First-principles data

Compound	Symmetry	Functional	Density of states within about 0.2 eV of the Fermi level [states/eV per atom]
CaZnAl	C2/m	optB88-vdW	0.476